Simulation summary

Cu2HfP2 (space group P-3m1), (0001) surface, 6.1 Å film | DFT-PBEsol | E_surf: 0.8 J/m2
Li2FeCoP2 (space group P-4m2), Na substituting for Li, 1 in 8 | DFT-PBE | density of states N(E) averaged over approximately EF ± 0.4 eV: 0.325 states/eV per atom
C2Si (space group P3m1) | PW91 (remark: doubtful: it includes the strain energy of another functional's geometry) | formation energy from the elements: 0.2 eV/atom
Ag2Sr, thin film exposing the (110) face, about 8 Å thick, with Zn for the outermost Ag | DFT-PBE | mean nearest-neighbour distance: 2.922 Å | thickness between the outermost atoms: 7.329 Å | distance from a substituted site to the nearest host atom in the film: 2.710 Å
GaSbSn2Te5 (space group P3m1) | PET-OMat-S (machine-learned potential) (remark: doubtful: it includes the strain energy of another functional's geometry) | formation energy from the elements: -0.2 eV/atom
Zr5Al2C3 (space group C2/m), neutral C vacancy (site 2 of 2), 30-atom cell, from the pure elements | DFT-PBEsol | ΔEf: 3.1 eV
rhombohedral Sb2Te3 (space group R-3m), neutral Te vacancy (3-fold site), under +2% of biaxial strain in the (0001) plane, 35-atom cell, Te-rich | PET-OMat-S+D3(BJ) (machine-learned potential) | ΔEf: 1.4 eV
Ge3Si (space group R-3m) | PBE0@PBE | calculated largest energy gap near the Fermi level: 1.548 eV | calculated E_LUMO − E_HOMO: 1.548 eV
MoSi4W (space group P21/m) | SevenNet-l3i5 (machine-learned potential) | V/N: 14 Å3/atom
MoW (space group Cmmm), (010) surface, 11.2 Å film | EAM (force field) | E_surf: 2.4 J/m2
w-boron nitride (space group P63mc), (11-20) surface, 7.7 Å film | revPBE | electron affinity: 2.5 eV; vs lab value: BN (cubic, F-43m): electron affinity = -0.3 eV
GeSi3 (space group R3m), (11-20) surface, 7.8 Å film, hydrogen-capped | DFT-PBEsol | calculated minimum vertical band gap: 1.091 eV
MgS4Zn3 (space group Pmn21) | DFT-PBEsol | V/N: 20 Å3/atom
GeSSeSn (space group R3m), (11-20) surface, 6.0 Å film | HSE06@PBE | calculated VBM–CBM gap: 0.8 eV
SbSe3Sr (space group R-3), freestanding sheet, 1 layer | PBE+D3(BJ) | ionization potential (IP): 6.0 eV
ZrSiC2 (space group R3m), neutral Si vacancy, 28-atom cell, from the pure elements | SevenNet-l3i5 (machine-learned potential) | ΔEf: 5.1 eV